First-principles data

crystal  symmetry  case  theory  remark  result
Au2 Np1 Si2  I4/mmm, tetragonal  neutral Si vacancy defect (VSi), 25-atom supercell  PBEsol  -  average outward displacement of the defect's nearest neighbors -0.298 Å; largest displacement of a host atom 0.704 Å
Ga1 P1 Se4  P-42c, tetragonal  Te substituting for Se (TeSe), 1 in every 32 substituted  PET-OMat-S+D3(BJ) (machine-learned potential)  -  substitution energy E_sub 0.43 eV
MAX-phase V2GaC  -  (10-10) surface, 12.6 Å slab  rev-vdW-DF2  -  electron work function 4.12 eV
Ag8 Sn1  I4/mmm, tetragonal  -  optB88-vdW  doubtful: it includes the strain energy of another functional's geometry  heat of formation 0.04 eV/atom